DFT results

Task: estimate the DD-RSH-CAM result for Zr2TaNbO8F2 (P2, monoclinic) (+0.75% biaxial strain in the (001) plane).
Answer: calculated energy gap 6.27 eV

Q: What does HSE06 give for YAuF6 (R-3)?
A: The calculated energy gap is 0.00 eV.

Task: estimate the r2SCAN result for CaSnS2 (P4/mmm, tetragonal) (-1.5% biaxial strain in the (001) plane).
Answer: calculated energy gap 0.00 eV

Q: What does GW (G0W0 from HSE06) give for GeSi3 (Cmcm, orthorhombic) (-2.25% biaxial strain in the (001) plane, other dimensions held)?
A: The calculated energy gap is 0.90 eV.

Task: estimate the HSE12s result for LaCuZn2 (R3m, rhombohedral) (on the lattice of LaPtZn2).
Answer: calculated energy gap 0.00 eV

Experiment gives Li3Sb (Fm-3m) a band gap of 1.25 eV (β).
Task: estimate the HSE06 result for cubic trilithium antimonide.
Answer: calculated energy gap 1.21 eV

Q: What does HSE12 give for CdHgSeTe (R3m, rhombohedral)?
A: The calculated energy gap is 0.44 eV.

Q: What does rev-vdW-DF2 give for Cu2TeBr6 (R-3, rhombohedral) (-1.2% uniaxial strain along [1-100])?
A: The calculated energy gap is 0.97 eV.

Task: estimate the GLLB-SC result for BaCa2As2 (P-3m1, trigonal) (on the lattice of BaCa2P2).
Answer: calculated energy gap 2.95 eV

Q: What does HSEsol give for LaYGa2Si2 (P-3m1, trigonal) (on the lattice of LaYGa2Al2)?
A: The calculated energy gap is 0.00 eV.

Task: estimate the r2SCAN result for Heusler HfPd2Sn (-0.8% biaxial strain in the (001) plane).
Answer: calculated energy gap 0.00 eV

Task: estimate the SCAN result for SiAsN (P2_13, cubic).
Answer: calculated energy gap 1.22 eV

Task: estimate the HSE06 result for Ga4Al3As7 (R3m, rhombohedral).
Answer: calculated energy gap 1.76 eV

Q: What does AM05 give for Au3Ag (Fmmm)?
A: The calculated energy gap is 0.00 eV.

Q: What does r2SCAN give for D0c Pt3Al?
A: The calculated energy gap is 0.00 eV.

Task: estimate the evGW0@r2SCAN result for Al2BP3 (P3m1) (+1% uniaxial strain along [0001]).
Answer: calculated energy gap 1.93 eV

Q: What does B1WC give for IrSiSe (P2_1/c, monoclinic) (on the lattice of IrSiTe)?
A: The calculated energy gap is 1.56 eV.

Task: estimate the HSE06 result for MnCu4In (F-43m, cubic) (+3% uniaxial strain along [110]).
Answer: calculated energy gap 0.00 eV

Task: estimate the LDA result for BiSbSTe2 (Cm, monoclinic) (-1% uniaxial strain along [010]).
Answer: calculated energy gap 0.44 eV

Task: estimate the HSE06 result for NaLi2LaSb2 (P-3m1).
Answer: calculated energy gap 0.58 eV

Task: estimate the r2SCANh result for Cs3Ta2NbO9 (Cmmm, orthorhombic).
Answer: calculated energy gap 2.73 eV

Q: What does HSE06 give for LaRhH6 (R-3m, rhombohedral)?
A: The calculated energy gap is 2.69 eV.

Task: estimate the r2SCAN result for Rh3Cd (P6_3/mmc, hexagonal).
Answer: calculated energy gap 0.00 eV

Task: estimate the HISS result for AcAgOSe (P4/nmm, tetragonal) (+1% biaxial strain in the (110) plane).
Answer: calculated energy gap 2.36 eV